{"formula": "Li2AgH3 (lithium silver hydride)", "sg": "C2/m", "xc": "BLYP", "enthalpy of formation [eV/atom]": -0.2}
{"formula": "PbCaF4 (lead calcium fluoride)", "sg": "R-3m", "xc": "PW91", "remark": "doubtful: it includes the strain energy of another functional's geometry", "enthalpy of formation [eV/atom]": -3.2}
{"formula": "Pd3Pt3Si2", "sg": "Pmmm", "xc": "GGA-PBEsol", "enthalpy of formation [eV/atom]": -0.5}
{"formula": "intermetallic MgLa6Ga", "sg": "P4/mmm", "xc": "r²SCAN", "enthalpy of formation [eV/atom]": -0.2}
{"formula": "Hg1 Mg2 Se1 Te2", "sg": "P3m1", "xc": "GGA-PBEsol", "enthalpy of formation [eV/atom]": -0.7}
{"formula": "Pb4 Se1 Sn1 Te4", "sg": "R3m", "xc": "LDA", "enthalpy of formation [eV/atom]": -0.4}
{"formula": "C1 Ge1 Si1 Sn1", "sg": "P3m1", "xc": "r²SCAN", "enthalpy of formation [eV/atom]": 0.4}
{"formula": "Pb6 Se7 Sn2 Te1", "sg": "Pm", "xc": "r²SCAN", "remark": "doubtful: it includes the strain energy of another functional's geometry", "enthalpy of formation [eV/atom]": -0.6}
{"formula": "intermetallic AlCu3", "sg": "Pmm2", "xc": "rSCAN", "remark": "doubtful: it includes the strain energy of another functional's geometry", "enthalpy of formation [eV/atom]": -0.2, "measured": "AlCu3 (phase not stated): formation enthalpy -16.8 kcal/mol (298 K)"}
{"formula": "intermetallic HfNbNi6", "sg": "P-6m2", "xc": "MACE-MPA-0 (machine-learned potential)", "enthalpy of formation [eV/atom]": -0.4}
{"formula": "In2 S3 Sb2 Te3", "sg": "Cm", "xc": "LAK", "remark": "doubtful: it includes the strain energy of another functional's geometry", "enthalpy of formation [eV/atom]": -0.3}
{"formula": "CoCr2O5 (cobalt chromium oxide)", "sg": "P21", "xc": "PBE+U", "enthalpy of formation [eV/atom]": -1.7}
{"formula": "YNbO4 (yttrium orthoniobate)", "sg": "Cmmm", "xc": "SevenNet-0 (machine-learned potential)", "enthalpy of formation [eV/atom]": -3.0}
{"formula": "Al2 O5 Si1", "sg": "C2/c", "xc": "r²SCAN", "enthalpy of formation [eV/atom]": -3.2, "measured": "Al2 O5 Si1 (sillimanite, Pnma): formation enthalpy -2584 kJ/mol (298 K)"}
{"formula": "intermetallic Nb2MoRu9", "sg": "P4/mmm", "xc": "GGA-PBE", "enthalpy of formation [eV/atom]": -0.1}
{"formula": "γ′-NbCo3", "xc": "GGA-PBEsol", "enthalpy of formation [eV/atom]": -0.2, "measured": "NbCo3 (phase not stated): formation enthalpy -0.153 eV/atom (298 K)"}
{"formula": "Li2NiH4 (lithium nickel hydride)", "sg": "I4/mmm", "xc": "GGA-PBEsol", "enthalpy of formation [eV/atom]": -0.3}
{"formula": "Nb1 S1 Se1", "sg": "P63mc", "xc": "PBE+D3(BJ)", "enthalpy of formation [eV/atom]": -1.0}
{"formula": "TaWCP", "sg": "P3m1", "xc": "GGA-PBE", "enthalpy of formation [eV/atom]": 0.1}
{"formula": "VNbC2", "sg": "Fd-3m", "xc": "MS2", "remark": "doubtful: it includes the strain energy of another functional's geometry", "enthalpy of formation [eV/atom]": -0.5}
{"formula": "intermetallic AgAl", "sg": "R-3m", "case": "starting prototype: CuPt", "xc": "LAK", "remark": "doubtful: it includes the strain energy of another functional's geometry", "enthalpy of formation [eV/atom]": 0.1}
{"formula": "intermetallic AgIn2Sn", "sg": "R3m", "xc": "GGA-PBE", "remark": "doubtful: it includes the strain energy of another functional's geometry", "enthalpy of formation [eV/atom]": 0.1}
{"formula": "NaSr3VO6", "sg": "R-3c", "xc": "PBE+U", "enthalpy of formation [eV/atom]": -2.8}
{"formula": "C5 Ge4 Si5", "sg": "Cm", "xc": "GGA-PBE", "enthalpy of formation [eV/atom]": 0.5}
{"formula": "BaCaHf2O6", "sg": "Pmm2", "xc": "r2SCAN+rVV10", "remark": "doubtful: it includes the strain energy of another functional's geometry", "enthalpy of formation [eV/atom]": -3.7}
{"formula": "SbNbBi2F2", "sg": "P-6m2", "xc": "PBE+D3(BJ)", "enthalpy of formation [eV/atom]": -0.7}
{"formula": "C1 N1 Nb1 Ta1", "sg": "P3m1", "xc": "r²SCAN", "enthalpy of formation [eV/atom]": -0.5}
{"formula": "AuAlSTe", "sg": "R3m", "xc": "LDA", "enthalpy of formation [eV/atom]": -0.3}
{"formula": "LiMnPO4 (lithium manganese(II) phosphate)", "sg": "Pnma", "xc": "GGA-PBEsol", "remark": "not the ground state", "enthalpy of formation [eV/atom]": -2.2}
{"formula": "intermetallic Mg5In", "sg": "R32", "xc": "r²SCAN", "enthalpy of formation [eV/atom]": -0.1}
{"formula": "TaMo3S8", "sg": "Imm2", "xc": "LDA", "remark": "doubtful: it includes the strain energy of another functional's geometry", "enthalpy of formation [eV/atom]": -1.1}
{"formula": "MgY2Ge2", "sg": "P4/mbm", "xc": "GGA-PBE", "enthalpy of formation [eV/atom]": -0.8}